1. Ba-Pd-Pt-Zn compound Ba2PdPt3Zn4 (P-4m2): r2SCAN absorption of a small sphere in water (400 to 700 nm) 21 μm²/μm³, absorption of a small sphere in water (700 to 1350 nm) 5.4 μm²/μm³
2. cesium thallium zirconium fluoride (CsTlZrF6) (P312): r2SCAN distance to the next valence band 1.35 eV
3. Ca-La-Bi compound CaLaBi (I4/mmm): r2SCAN+rVV10 mean interband ε2 from 800 to 2500 nm 12
4. C6H20CuN10 (P-1): r2SCAN+rVV10 electrons per atom (filled shells, Cu 3d) 9.3, band centre from the valence band top (filled shells, Cu 3d) -2.36 eV, electrons per atom (filled shells, C 2p) 2.9, band centre from the valence band top (filled shells, C 2p) -5.86 eV, electrons per atom (filled shells, N 2p) 3.5, band centre from the valence band top (filled shells, N 2p) -5.32 eV
5. ZrTi2NiPd3As4 (Pm): r2SCAN plasma frequency 0.87 eV, rms Fermi velocity 1.62 ×10⁵ m/s, resistivity times mean free path 114 ×10⁻¹⁶ Ω m², lowest plasma frequency 0.59 eV, highest plasma frequency 1.09 eV, resistivity times mean free path along best axis 69.3 ×10⁻¹⁶ Ω m²
6. zirconium antimonide (ZrSb) (P6_3/mmc): r2SCAN+rVV10 volume 25.3 Å³ per atom
7. Cu2InAlSeS3 (P1): r2SCAN shifted to the HSE06 gap refractive index at long wavelengths 2.55, electronic permittivity 6.52, refractive index at 589 nm 2.86, birefringence at long wavelengths 0.035, birefringence at 589 nm 0.051, onset of direct absorption at 1 per μm 1.96 eV
8. TlAuCl5 (P-1): r2SCAN+rVV10 nearest neighbours (Au–Cl) 2.29 Å, nearest neighbours (Tl–Cl) 2.36 Å